| compound | space group | case | functional | remark | result |
|---|---|---|---|---|---|
| N on O's site in amorphous Ga-Zn oxide (Ga:Zn = 1:2) | - | at an O site originally bonded to Ga at 1.86 Å, Ga at 1.88 Å, Zn at 1.96 Å | r2SCAN | a learned potential made the glass; not checked against measurements, and a related check on crystals missed; the RPA puts such levels lower in energy; one site in one model | Ec − ε(-/+) 1.15 eV |
| cobalt | Fm-3m | kink in the A-type step on the (111) surface, modeled as a stepped and kinked (9 7 13) surface, not reconstructed, inter-kink distance = 6.1 Å, terrace width = 8.2 Å | r²SCAN+rVV10 on rescaled PBEsol geometries | this method missed its lab check | kink energy 205 meV; average distance between independent, thermally generated kinks as estimated at 25 °C 360 nm; average distance between independent, thermally generated kinks as estimated at 200 °C 19 nm; average distance between independent, thermally generated kinks as estimated at 400 °C 4.4 nm |
| uncovered (110) face of tantalum | - | reacted CO2 (split into CO (on Ta) and O (on Ta)), adsorption density 0.81 nm⁻² | r²SCAN on r²SCAN+rVV10 geometries | other products may be lower | work function after adsorption 4.78 eV |
| β-gallium oxide | C2/m | carbon-on-oxygen substitution complexed with a calcium-on-gallium substitution, charge 0, spin 1/2, on the O site with 3 Ga at a mean 1.91 Å and the Ga site with 6 O at a mean 2.00 Å, about C1 symmetry, nucleus: O with 3 Ga at 1.84 to 1.91 Å, 2.93 Å from the atom with the most spin | PBEsol on HSE06 geometries | - | ¹⁷O Fermi contact term -22.6 MHz; axial component of the ¹⁷O hyperfine tensor, (A∥ − A_iso)/2 -4.69 MHz; quadrupolar coupling constant χ of oxygen-17 6.51 MHz; Voronoi spin population of the atom 0.030 electrons |
| decomposition of chemisorbed or physisorbed CHCHNH to surface-bound CHCHN and H on Co/Si-terminated CoSi2(110) | - | - | harmonic transition-state theory on optB88-vdW//rev-vdW-DF2 | the same calculation in rev-vdW-DF2 missed its lab check on barriers | log₁₀ of the forward rate constant kf (s⁻¹) at 200 °C -0.5; log₁₀ of the forward rate constant kf (s⁻¹) at 300 °C 1.9; log₁₀ of the forward rate constant kf (s⁻¹) at 400 °C 3.6; log10 of the site-normalized backward rate constant in s⁻¹ at unit coverages, 300 °C 2.5 |
| reaction Mo(cyclo[CCHCHCHCH])(Cp)* → Mo(Cp)* + cyclo[CCHCHCHCH]* on Mo/Si-terminated tetragonal MoSi2(110) | - | - | harmonic transition-state theory on optB88-vdW//rev-vdW-DF2 | the same calculation in rev-vdW-DF2 missed its lab check on barriers; an adsorbate's ring lies on the surface, and has nearly left its metal; the saddle has no imaginary mode on a rigid slab | log₁₀ of the forward rate constant kf (s⁻¹) at 200 °C 5.2; log₁₀ of the forward rate constant kf (s⁻¹) at 300 °C 6.5; log₁₀ of the forward rate constant kf (s⁻¹) at 400 °C 7.5 |
| amorphous In-Ga-Zn oxide (In:Ga:Zn = 1:4:1) | - | Ga atom (bonded to 4 O; 3.49 Å from the defect) at an O vacancy holding one H (charge -1; as H on metal; the missing O was bonded to 1 In and 2 Ga; nearest metals In at 1.8 Å, Ga at 1.8 Å, Ga at 2.4 Å, Ga at 3.2 Å and Ga at 3.3 Å) | r2SCAN | not checked against measurements; a learned potential made the glass; metals trap two of the electrons, and in HSE06 such forms are almost never as stable as charge +1; without the cell's charged background, about 0.2 eV higher per unit of positive charge; with the core hole its sign may differ | initial-state ΔBE(Ga 1s) vs. the Ga mean in the defect-free film -0.47 eV; Ga 1s binding energy shift in the initial-state approximation, relative to the same atom without the defect 0.05 eV |
| the aqueous cleavage of the Si-N bond of Si(NH2)3-NH2 (a cluster model of silicon nitride) by OH⁻ | - | 2 further explicit waters, etchant at 1 mol/L, associative path | PBE0-D3(BJ)/SMD//B3LYP-D4 | this method missed its lab check; ωB97M-V's Si-N barriers are far below those from measured etch rates | largest free energy barrier at 25 °C measured from the reactants or any preceding minimum 74.8 kJ/mol; log₁₀(k_TST/s⁻¹) per bond (25 °C, [etchant] = 1 M) -0.3 |
| the aqueous cleavage of the Si-C bond of Si(OH)3-CH3 (a cluster model of a low-k organosilicate) by OH⁻ | - | 6 further explicit waters, etchant at 1 mol/L, associative path | ωB97M-V/SMD//B3LYP-D4 | this method missed its lab check; B3LYP-D4 and ωB97M-V disagree, so the saddle may be misplaced | largest free energy barrier at 25 °C measured from the reactants or any preceding minimum 137.6 kJ/mol; log₁₀(k_TST/s⁻¹) per bond (25 °C, [etchant] = 1 M) -11.3; log_10 of the per-bond second-order Eyring rate constant (M⁻¹ s⁻¹) at 25 °C in the dilute limit -9.1 |
| 3C-silicon carbide | F-43m | nitrogen in an interstitial position, spin state with total moment 0 μB for defect charge +1 and 1 μB for defect charge 0 | r2SCAN | the spin is unsure; a lower electronic state was found | configuration coordinate displacement ΔQ for the +1/0 transition 0.80 amu^½ Å; maximum atomic displacement between charge states +1 and 0 0.07 Å |
| Ge(110):H (1 ML H on the top Ge atoms) after adsorption of 8.8 O per nm² | - | reaction H2O(g) → O(surface) + H2(g), 1.36 nm² supercell | rev-vdW-DF2//r²SCAN+rVV10 | r2SCAN+rVV10 missed its lab check on metals | ΔEr averaged over coverage from 0 to this value -0.29 eV |
| hydroxylated α-cristobalite SiO2(101) (single silanols, 4.9 OH/nm²) | - | reaction O-H* + BCl3 + H2O → O-BCl2* + HCl + H2O (first ligand exchange), cell area 1.63 nm² | r²SCAN+rVV10 | - | zero-point correction to the activation barrier (from an intermediate) -0.09 eV; ZPE(TS) − ZPE(separated reactants) 0.05 eV; zero-point correction to the co-adsorption energy of both molecules before reaction 0.14 eV; ZPE correction to the reaction energy from separated reactants to separated products -0.10 eV |